compound & symmetry & case & method & result \\
\hline
cubic carbon (C) & Fd-3m, no. 227 & cadmium on a lattice site (Cd$_\text{C}$), charge 0, spin 1, about C3v symmetry, nucleus: C with 4 C at 1.48 to 1.56 Å, 1.48 Å from the atom with the most spin, mean of 3 alike & PBEsol on HSE06 geometries & A$_{iso}$(¹³C) -5.79 MHz; anisotropic ¹³C HFC A$_{aniso}$ (A∥ = A$_{iso}$ + 2A_aniso) 0.71 MHz; integrated spin magnetization in the atom's Voronoi volume 0.005 electrons \\
4H-SiC & P63mc & Ag on Si's site, 4H polytype, charge -2, spin 1/2, on the hexagonal site of Si, about C1 symmetry, nucleus: C with 3 Si at 1.81 to 1.84 Å and 1 Ag at 2.15 Å, with the most spin & HSE06 hybrid DFT & A$_{iso}$(¹³C) 40.5 MHz; anisotropic ¹³C HFC A$_{aniso}$ (A∥ = A$_{iso}$ + 2A_aniso) 30.1 MHz; integrated spin magnetization in the atom's Voronoi volume 0.309 electrons; s-projected spin magnetization within the atom's PAW sphere 0.011 electrons; atomic p spin population ρ$_{p}$ (PAW sphere) 0.168 electrons \\